Computed values

Calculations on the neutral P vacancy (V_P) (site 1 of 2) in ordered AlP0.4As0.6 in #160 (40-site supercell) with r2SCAN meta-GGA yield a mean outward shift of the defect site's first shell of neighbours of -0.145 Å and a largest shift of a host atom of 0.479 Å.

Calculations on a neutral Ba-on-In antisite defect (Ba_In) in In2BaSiGe in #107 (25-site supercell) with DFT (PBEsol) yield a mean outward shift of the defect site's first shell of neighbours of 0.130 Å and a largest shift of a host atom of 0.220 Å.

Calculations on a neutral S-on-Se antisite defect (S_Se) (site 1 of 2) in ordered PbS0.25Se0.75 in #47 (32-site supercell) with DFT (PBEsol) yield a mean outward shift of the defect site's first shell of neighbours of -0.047 Å and a largest shift of a host atom of 0.052 Å.

With DFT (PBE), we obtain for a neutral Si vacancy (4-fold site) in CaZn2Si2 in Imm2 (25-atom cell) a mean outward shift of the defect site's first shell of neighbours of 0.009 Å and a largest shift of a host atom of 0.096 Å.

With DFT (PBEsol), we obtain for a neutral Te-on-Pt antisite in PtTe2 in P-3m1 (27-atom cell) a mean outward shift of the defect site's first shell of neighbours of 0.247 Å and a largest shift of a host atom of 0.247 Å.

Calculations on the neutral In vacancy (V_In) in ordered Ga0.5In0.5N in #156 (36-site supercell) with r2SCAN meta-GGA yield a mean outward shift of the defect site's first shell of neighbours of 0.065 Å and a largest shift of a host atom of 0.197 Å.

With DFT (PBEsol), we obtain for the neutral Zn vacancy (V_Zn) in LaZnKH6 in #156 (54-site supercell) a mean outward shift of the defect site's first shell of neighbours of 0.207 Å and a largest shift of a host atom of 0.313 Å.

Calculations on a neutral Co-on-Fe antisite defect (Co_Fe) in FeCo in #11 (32-site supercell) with r2SCAN meta-GGA yield a mean outward shift of the defect site's first shell of neighbours of -0.007 Å and a largest shift of a host atom of 0.023 Å.

Calculations on the neutral In vacancy (V_In) (site 2 of 3) in ordered In0.5Al0.5Sb in #8 (36-site supercell) with DFT (PBEsol) yield a mean outward shift of the defect site's first shell of neighbours of -0.389 Å and a largest shift of a host atom of 0.502 Å.

Calculations on a neutral O vacancy (site 2 of 4) in Mg3ZnO4 in Pmm2 (under +0.75% of biaxial strain in the (010) plane ({0001} on the underlying hexagonal axes), 32-atom cell) with DFT (PBEsol) yield a mean outward shift of the defect site's first shell of neighbours of -0.045 Å and a largest shift of a host atom of 0.249 Å.

Calculations on the neutral N vacancy (V_N) (next to 1 Mg and 3 Ru) in RuMgN2 in #160 (28-site supercell) with r2SCAN meta-GGA yield a mean outward shift of the defect site's first shell of neighbours of 0.332 Å and a largest shift of a host atom of 0.493 Å.

With DFT (PBE), we obtain for the neutral Co vacancy (V_Co) in Ni6CoMn in #123 (32-site supercell) a mean outward shift of the defect site's first shell of neighbours of -0.013 Å and a largest shift of a host atom of 0.017 Å.

Calculations on a neutral Cd vacancy in Li4PdCdIn2 in R3m (32-atom cell) with DFT (PBE) yield a mean outward shift of the defect site's first shell of neighbours of -0.030 Å and a largest shift of a host atom of 0.181 Å.

With DFT (PBE), we obtain for the neutral O vacancy (V_O) (site 2 of 3) in silica in #74 (36-site supercell) a mean outward shift of the defect site's first shell of neighbours of -0.301 Å and a largest shift of a host atom of 0.307 Å.

Calculations on the neutral Sc vacancy (V_Sc) (site 2 of 2) in ordered Sc0.75In0.25N in #123 (32-site supercell) with DFT (PBEsol) yield a mean outward shift of the defect site's first shell of neighbours of 0.132 Å and a largest shift of a host atom of 0.151 Å.

With DFT (PBEsol), we obtain for a neutral Se-on-Te antisite in MgHgSeTe in P3m1 (36-atom cell) a mean outward shift of the defect site's first shell of neighbours of -0.150 Å and a largest shift of a host atom of 0.181 Å.

With DFT (PBEsol), we obtain for a neutral Al-on-Ga antisite defect (Al_Ga) in AlGaPSb in #8 (biaxially strained by -1.5% in the (10-10) plane (ordered-cell indices), supercell of 36 atoms) a mean outward shift of the defect site's first shell of neighbours of 0.010 Å and a largest shift of a host atom of 0.035 Å.

With DFT (PBE), we obtain for a neutral Ti vacancy in Ti2Mo2CN in I-4m2 (30-atom cell) a mean outward shift of the defect site's first shell of neighbours of -0.048 Å and a largest shift of a host atom of 0.106 Å.

Calculations on the neutral Ba vacancy (V_Ba) in PbTiBa2O6 in #99 (30-site supercell) with r2SCAN meta-GGA yield a mean outward shift of the defect site's first shell of neighbours of 0.110 Å and a largest shift of a host atom of 0.333 Å.

With DFT (PBEsol), we obtain for the neutral Si vacancy (V_Si) in NbTa3Si4C8 in #119 (32-site supercell) a mean outward shift of the defect site's first shell of neighbours of 0.228 Å and a largest shift of a host atom of 0.255 Å.

Calculations on the neutral Si vacancy (V_Si) in β-silicon nitride (28-site supercell) with DFT (PBEsol) yield a mean outward shift of the defect site's first shell of neighbours of 0.104 Å and a largest shift of a host atom of 0.156 Å.

Calculations on a neutral W-on-Te antisite (site 5 of 7) in WMo3SeTe7 in P3m1 (36-atom cell) with rVV10 yield a mean outward shift of the defect site's first shell of neighbours of -0.171 Å and a largest shift of a host atom of 0.171 Å.

With DFT (PBE), we obtain for the neutral Rb vacancy (V_Rb) in AlRbSiO4 in #173 (42-site supercell) a mean outward shift of the defect site's first shell of neighbours of 0.051 Å and a largest shift of a host atom of 0.146 Å.

Calculations on the neutral Si vacancy (V_Si) in strontium disilicide in #213 (24-site supercell) with r2SCAN meta-GGA yield a mean outward shift of the defect site's first shell of neighbours of -0.007 Å and a largest shift of a host atom of 0.444 Å.